Simulation summary

rSCAN run on diamond cubic Si (space group Fd-3m), (111) surface, 12.5 Å film, hydrogen-capped (remark: doubtful: it includes the strain energy of another functional's geometry) finished: γ (relative to bulk and molecular H2) = 0.101 J/m2
r2SCAN run on zinc-blende Sn0.5Ge0.5, (110) facet, 6.5 Å film, hydrogen-capped (remark: doubtful: it includes the strain energy of another functional's geometry) finished: γ (relative to bulk and molecular H2) = 0.440 J/m2
PET-OMAD-S (machine-learned potential) run on SnGe3 (space group P3m1), (11-20) surface, 8.4 Å film, hydrogen-capped finished: γ (relative to bulk and molecular H2) = 0.323 J/m2
SevenNet-l3i5+D3(BJ) (machine-learned potential) run on zinc-blende tin monocarbide, (110) facet, 5.4 Å film, hydrogen-capped finished: γ (relative to bulk and molecular H2) = 0.062 J/m2
r2SCAN run on ordered Ge0.25Si0.75 (space group No. 12), (001) facet, 13.4 Å film, hydrogen-capped (remark: doubtful: it includes the strain energy of another functional's geometry) finished: γ (relative to bulk and molecular H2) = 0.508 J/m2
LAK run on zinc-blende Si0.5Ge0.5 (space group No. 216), (110) facet, 3.9 Å film, hydrogen-capped (remark: doubtful: it includes the strain energy of another functional's geometry) finished: γ (relative to bulk and molecular H2) = 0.129 J/m2
WC run on alpha-elemental tin, (110) facet, 4.7 Å film, hydrogen-capped finished: γ (relative to bulk and molecular H2) = 0.371 J/m2
PBE run on wurtzite carborundum, (10-10) facet, 10.7 Å film, hydrogen-capped finished: γ (relative to bulk and molecular H2) = -0.043 J/m2
PBEsol run on ordered Sn0.25Si0.25Ge0.5 (space group No. 31), (100) facet, 4.1 Å film, hydrogen-capped finished: γ (relative to bulk and molecular H2) = 0.295 J/m2
PET-OMat-S (machine-learned potential) run on Si3Ge2Sn (space group No. 156), (11-20) facet, 8.0 Å film, hydrogen-capped finished: γ (relative to bulk and molecular H2) = 0.064 J/m2
PBE run on Si3GeSn2 (space group No. 44), (100) facet, 6.2 Å film, hydrogen-capped finished: γ (relative to bulk and molecular H2) = 0.209 J/m2
r2SCAN run on diamond-cubic germanium (space group No. 227), (001) facet, 4.3 Å film, hydrogen-capped finished: γ (relative to bulk and molecular H2) = 0.615 J/m2